Simulation summary

When monoclinic CaNiO₂ [C2/c] is calculated with r2SCAN+U, the shear modulus is 86 GPa and the Young's modulus is 216 GPa.
When RhPdAs [P4/nmm] is calculated with DFT (r2SCAN), the shear modulus is 43 GPa and the Young's modulus is 119 GPa.
We ran DFT (r2SCAN) on tetragonal Al₂Co₂Mn₂Si₂Sr [P4mm] and found that its shear modulus is 72 GPa and its Young's modulus is 167 GPa.
When cubic CdNiO₂ [Fd-3m] is calculated with r2SCAN+U, the shear modulus is 72 GPa and the Young's modulus is 190 GPa.
We ran DFT (PBEsol) on V6Sn2C [P-3m1] and found that its shear modulus is 41 GPa and its Young's modulus is 114 GPa.
When orthorhombic CrMg₂O₄ [Pbcm] is calculated with DFT (r2SCAN), the shear modulus is 76 GPa and the Young's modulus is 194 GPa.
We ran r2SCAN+U on tetragonal O₄SiW [I4₁/a] and found that its shear modulus is 146 GPa and its Young's modulus is 377 GPa.
We ran DFT (r2SCAN) on NaScTe2 [P-3m1] and found that its shear modulus is 22 GPa and its Young's modulus is 55 GPa.
When monoclinic Fe₄O₅ [C2] is calculated with r2SCAN+U, the shear modulus is 47 GPa and the Young's modulus is 124 GPa.
We ran DFT (r2SCAN) on tetragonal CoFe₃ [P4/mmm] and found that its shear modulus is 106 GPa and its Young's modulus is 270 GPa.
When triclinic Al₂Cs₂LuNaO₄₆Si₁₄V₈ [P1] is calculated with r2SCAN+U+rVV10, the shear modulus is 30 GPa and the Young's modulus is 73 GPa.
When α-GaGeTe is calculated with r2SCAN+D4, the shear modulus is 22 GPa and the Young's modulus is 52 GPa.
When FeOCl [Pca21] is calculated with r2SCAN+U, the shear modulus is 9 GPa and the Young's modulus is 21 GPa.
We ran DFT (r2SCAN) on triclinic BeF₆Pb [P-1] and found that its shear modulus is 21 GPa and its Young's modulus is 54 GPa.
When rhombohedral BaBi₂CrKO₁₂Tc₃ [R3] is calculated with DFT (r2SCAN), the shear modulus is 77 GPa and the Young's modulus is 194 GPa.
We ran DFT (r2SCAN) on Co2PdPtGe2 [P4mm] and found that its shear modulus is 36 GPa and its Young's modulus is 100 GPa.
We ran DFT (r2SCAN) on Sc3Zr2Co4Pd6Al5 [I-4m2] and found that its shear modulus is 58 GPa and its Young's modulus is 152 GPa.
We ran DFT (r2SCAN) on LiCo4CuSi2 [P4/mmm] and found that its shear modulus is 119 GPa and its Young's modulus is 288 GPa.
When Ge4TeSe3 [R3m] is calculated with r2SCAN+rVV10, the shear modulus is 23 GPa and the Young's modulus is 58 GPa.
When Ti2Fe3Si [P63/mmc] is calculated with DFT (PBEsol), the shear modulus is 116 GPa and the Young's modulus is 291 GPa.
When trigonal HfPaW [P3m1] is calculated with DFT (r2SCAN), the shear modulus is 51.5 GPa and the Young's modulus is 138 GPa.
When trigonal Cl₆NiRu [P-31c] is calculated with r2SCAN+U+rVV10, the shear modulus is 14 GPa and the Young's modulus is 35 GPa.
We ran DFT (r2SCAN) on rhombohedral Cu₆F₆O₆W [R-3] and found that its shear modulus is 27 GPa and its Young's modulus is 73 GPa.
We ran r2SCAN+rVV10 on BiGeTe3 [P-31m] and found that its shear modulus is 13 GPa and its Young's modulus is 33 GPa.